Calculated properties

Q: What does WC give for BaScGeF [P4/nmm, No. 129] (+1% biaxial strain in the (110) plane)?
A: The energy relative to the unstrained structure is 1.092 meV atom⁻¹ and the mean in-plane stress σ_∥ (positive = tensile) is 0.799 GPa.

Q: What does DFT-HSE06 give for La4AlGa3 [Cm, No. 8] (-2% biaxial strain in the (001) plane)?
A: The atomic volume is 28.1 Å³ per atom.

Task: estimate the DFT-r2SCAN result for HfNb5Pd2 [Immm, No. 71] (+2% biaxial strain in the (100) plane).
Answer: atomic volume 17.7 Å³ per atom

Q: What does r²SCAN+D3(BJ) give for Li6InSn [P-6m2, No. 187] (on the lattice of Mg6InSn)?
A: The density of states N(E) averaged over approximately E_F ± 0.2 eV is 0.425 states/eV per atom.

Q: What does v2-sregTM give for Hf2TaSe4Te2 [P3m1, No. 156] (+1% uniaxial strain along [1-100])?
A: The density of states N(E) averaged over approximately E_F ± 0.2 eV is 0.376 states/eV per atom.

Q: What does DFT-r2SCAN give for LaRu2As2 [I4/mmm, No. 139]?
A: The ρ_0λ along c is 9.214 10⁻¹⁶ Ω m².

Q: What does DFT-r2SCAN give for Li2NbPO6 [R-3, No. 148]?
A: The computed VBM–CBM gap is 3.63 eV.

Task: estimate the DFT-PBEsol result for MgTiCuZn [F-43m] (at 15 GPa).
Answer: computed VBM–CBM gap 0.00 eV

Q: What does DFT-HSE06 give for MgAgAs-type LuNiSb (at 2 GPa)?
A: The computed direct gap E_g,dir is 1.607 eV.

Task: estimate the DFT-r2SCAN result for HfAg3S4 [P-43m, No. 215].
Answer: unit-cell parameter a 6.109 angstrom, density ρ 4.590 g/cc and mean NN distance 2.461 angstrom

Q: What does vdW-DF give for SrYPt2Ga2 [P-3m1] (remark: doubtful: it includes the strain energy of another functional's geometry)?
A: The ΔE_f is -1.01 eV atom⁻¹.

Q: What does DFT-PBEsol give for BaTi2Ir2 [I4/mmm]?
A: The atomic volume is 20.5 Å³ per atom.

Q: What does SevenNet-l3i5 (machine-learned potential) give for SrAg2 [C2/m, No. 12]?
A: The highest Gamma-point phonon wavenumber of the calculated cell is 123.6 cm^-1.

Task: estimate the PET-OMAD-S (machine-learned potential) result for TiMo2 [Cmmm, No. 65].
Answer: ΔE_f -0.10 eV atom⁻¹

Q: What does DFT-r2SCAN give for La2InTe [P4/mmm, No. 123]?
A: The density of states N(E) averaged over approximately E_F ± 0.2 eV is 0.837 states/eV per atom, the ⟨v_F⟩ is 3.490 10⁵ m/s, the polarization-averaged intraband plasma energy is 3.125 eV, the free-carrier plasma energy in the ab plane is 2.934 eV, the c-axis Drude plasma frequency is 3.476 eV and the directionally averaged resistivity–mean free path product is 21.57 10⁻¹⁶ Ω m².

Q: What does DFT-PBEsol give for V3Mn2Co [P4/mmm, No. 123]?
A: The net spin moment is 0.26 Bohr magnetons per atom.